Calculated properties

Calculations on a surface Hf atom (bonded to 5 O and N, and to Cl of the adsorbate; 1.2 Å below the adsorbate-free surface's top heavy atom) beside reacted HCl (split into Cl (on Hf) and H (on O)) on aminated (001)-oriented monoclinic HfO₂ with surface densities of 3.8 nm⁻² for bridging NH₂ and 3.8 nm⁻² for bridging OH (coverage 0.95 per nm²) with HSE06 ΔSCF on r2SCAN+rVV10 geometries (remark: its lab check passed, but had no case like this; the surface is metastable, as it has a lower form; its calibration, in a metal, may not carry over; other products may be lower; less sure for a transition metal in a compound) yield a core-level Hf 4f7/2 binding energy (from the vacuum level of the adsorbate-free surface, calibrated to one measured line) of 20.97 eV. With PBEsol ΔSCF on r2SCAN+rVV10 geometries, we obtain for a Hf atom (in C6H18HfN3; bonded to 3 N, and to 2 O of the surface) of the adsorbed product of the step O-H* + Hf(NMe2)4 → O-Hf(NMe2)3* + HNMe2 on wurtzite ZnO(101̄0) hydroxylated to 3.0 terminal and 3.0 bridging OH plus 3.0 adsorbed H₂O per nm² (coverage 0.75 per nm²) (remark: its lab check passed, but had no case like this; its calibration, in a metal, may not carry over; the product may have lower forms; less sure for a transition metal in a compound) a core-level Hf 4f7/2 binding energy (from the vacuum level of the adsorbate-free surface, calibrated to one measured line) of 19.57 eV. Calculations on a Hf atom (bonded to 4 N, and to O of the surface) of intact adsorbed Hf(NEt2)4 on F-terminated amorphous SiO₂ (4.1 F nm⁻²) (coverage 0.69 per nm²) with r2SCAN ΔSCF on r2SCAN+rVV10 geometries (remark: its lab check passed, but had no case like this; one small patch, and a learned potential made the glass; the surface is metastable, as it has a lower form; its calibration, in a metal, may not carry over; less sure for a transition metal in a compound) yield a core-level Hf 4f7/2 binding energy (from the vacuum level of the adsorbate-free surface, calibrated to one measured line) of 21.17 eV. Calculations on a Hf atom (bonded to 4 Br, and to 4 O of the surface) of intact adsorbed HfBr4 on hydroxylated anatase TiO₂(001) slab with 4.7 terminally bound OH per nm² of surface (coverage 0.78 per nm²) with PBEsol ΔSCF on r2SCAN+rVV10 geometries (remark: its lab check passed, but had no case like this; the real surface's full reconstruction is left out; its calibration, in a metal, may not carry over; less sure for a transition metal in a compound) yield a core-level Hf 4f7/2 binding energy (from the vacuum level of the adsorbate-free surface, calibrated to one measured line) of 21.93 eV. With HSE06 ΔSCF on r2SCAN+rVV10 geometries, we obtain for a Hf atom (in C6H17HfN3; bonded to 3 N, and to 2 N of the surface) of reacted Hf(NMe2)4 (split into C6H17HfN3 (on N and Si), H (on N) and C2H6N (on Si)) on β-Si₃N₄ (101̄0) surface without adsorbates (coverage 0.76 per nm²) (remark: its lab check passed, but had no case like this; its calibration, in a metal, may not carry over; other products may be lower; less sure, as electrons probably drifted into a level that the hole pulls down; less sure for a transition metal in a compound) a core-level Hf 4f7/2 binding energy (from the vacuum level of the adsorbate-free surface, calibrated to one measured line) of 22.12 eV. With r2SCAN ΔSCF on r2SCAN+rVV10 geometries, we obtain for a Hf atom (bonded to 4 I, and to 2 O of the surface) of intact adsorbed HfI4 on bare monoclinic ZrO2(-111) (coverage 0.75 per nm²) (remark: its lab check passed, but had no case like this; its calibration, in a metal, may not carry over; less sure for a transition metal in a compound) a core-level Hf 4f7/2 binding energy (from the vacuum level of the adsorbate-free surface, calibrated to one measured line) of 21.66 eV.